Calculated properties

Q: What does r²SCAN give for orthorhombic O₄Sc₄Se₃ (No. 38)?
A: The formation energy from the elements is -2.89 eV atom⁻¹.